First-principles data

trigonal Hf2NF2 (P-3m1, #164) by r2SCAN+rVV10 => total solar absorptance of a smooth, flat surface 38 %, localised surface plasmon Q factor (−ε1/ε2) for 633 nm light 0.17, 633 nm reflectivity 55 %, polarization contrast in reflectance at 633 nm 39 points
tetragonal SrCu2Sb2 (P4/nmm, #129) by r2SCAN => total solar absorptance of a smooth, flat surface 49 %, localised surface plasmon Q factor (−ε1/ε2) for 800 nm light 0.02, 800 nm reflectivity 53 %, visible light transmission (VLT) at 10 nm film thickness 34 %, polarization contrast in reflectance at 800 nm 33 points